compound  system  method  remark  result
coplanar Se vacancy pair on neighbouring sites in free-standing 1T-PtSe2 monolayer  -  HSE  such values missed their lab check  (1+/0) donor level above the valence band 0.51 eV; (1+/0) donor level below the conduction band 1.47 eV; position of the +1/0 defect transition level relative to E_vac -5.63 eV; (0/1-) acceptor level above the valence band 1.47 eV; (0/1-) acceptor level below the conduction band 0.50 eV; position of the 0/-1 defect transition level relative to E_vac -4.66 eV
AlBr3 adsorbed on α-cristobalite SiO2(101) with 4.9 single silanols per nm²  coverage 0.61 per nm², intact  r²SCAN+rVV10  -  shortest bond from adsorbate Al to surface O 1.87 Å; shortest H···Br hydrogen-bond distance (surface O-H donor) 2.45 Å; largest Δr(Al–Br) upon adsorption 0.087 Å
gaseous Ti(OtBu)2  name: bis(tert-butoxo)titanium  B2GP-PLYP-D3(BJ)//ωB97X-D3(BJ)  not checked against measurements  ionisation energy (vertical) 6.27 eV; adiabatic ionisation energy 6.05 eV
wurtzite GaN with Sc on 29.2% of the cation sites  stress-free, one quasi-random Ga34Sc14N48 cell, uniform polarization reversal through the layered hexagonal structure  r²SCAN  -  spontaneous polarization Ps (half the switched charge along c) 119.1 μC/cm²